| formula | case | theory | integrated spin density summed over all Au sites [electrons] | integrated spin density summed over all Ga sites [electrons] | integrated spin density summed over all Si sites [electrons] |
|---|---|---|---|---|---|
| silicon | substitutional Ga paired with substitutional Au, charge -1, spin 1/2, about Cs symmetry | r2SCAN on HSE06 geometries | 0.17 | 0.01 | 0.81 |